GaZr₄N₂ in Cmcm was studied in r2SCAN, where its minimum plasma frequency over all directions equals 2.26 eV, its maximum plasma frequency over all directions equals 4.59 eV, its plasma energy along the a direction equals 4.59 eV, its plasma energy along the b direction equals 2.26 eV, its unscreened plasma frequency along c equals 2.32 eV and its √⟨v_F²⟩ equals 4.38 10⁵ m/s.
Hf₂YN₃ in P3̄m1 was studied in r2SCAN, where its minimum plasma frequency over all directions equals 6.70 eV, its maximum plasma frequency over all directions equals 6.79 eV, its plasma energy along the a direction equals 6.70 eV, its plasma energy along the b direction equals 6.70 eV, its unscreened plasma frequency along c equals 6.79 eV and its √⟨v_F²⟩ equals 9.31 10⁵ m/s.
HfCrTe₄ in P2/m was studied in r2SCAN+rVV10, where its minimum plasma frequency over all directions equals 2.45 eV, its maximum plasma frequency over all directions equals 3.64 eV, its plasma energy along the a direction equals 3.16 eV, its plasma energy along the b direction equals 3.64 eV, its unscreened plasma frequency along c equals 2.46 eV and its √⟨v_F²⟩ equals 5.47 10⁵ m/s.
Ti₅Si₄ in Pnma was studied in r2SCAN, where its minimum plasma frequency over all directions equals 1.62 eV, its maximum plasma frequency over all directions equals 2.17 eV, its plasma energy along the a direction equals 1.89 eV, its plasma energy along the b direction equals 1.62 eV, its unscreened plasma frequency along c equals 2.17 eV and its √⟨v_F²⟩ equals 2.02 10⁵ m/s.
Within r2SCAN, Zr₃AlN₂ in P6₃/mmc is found to have a minimum plasma frequency over all directions of 2.50 eV, a maximum plasma frequency over all directions of 2.81 eV, a plasma energy along the a direction of 2.81 eV, a plasma energy along the b direction of 2.81 eV, an unscreened plasma frequency along c of 2.50 eV and a √⟨v_F²⟩ of 3.31 10⁵ m/s.
Within r2SCAN, HfTa5C6 in C2/m is found to have a minimum plasma frequency over all directions of 6.37 eV, a maximum plasma frequency over all directions of 6.92 eV, a plasma energy along the a direction of 6.61 eV, a plasma energy along the b direction of 6.92 eV, an unscreened plasma frequency along c of 6.51 eV and a √⟨v_F²⟩ of 8.34 10⁵ m/s.
Within r2SCAN, NbScC₂ in R3̄m is found to have a minimum plasma frequency over all directions of 3.35 eV, a maximum plasma frequency over all directions of 3.54 eV, a plasma energy along the a direction of 3.54 eV, a plasma energy along the b direction of 3.54 eV, an unscreened plasma frequency along c of 3.35 eV and a √⟨v_F²⟩ of 6.51 10⁵ m/s.